C14 CeOs2 (P63/mmc), (0001) surface
functional: DFT (r2SCAN)
surface energy: 2.08 J m⁻²

Mo2V2C3 (101) (C2/m)
functional: DFT (r2SCAN)
surface energy: 2.02 J m⁻²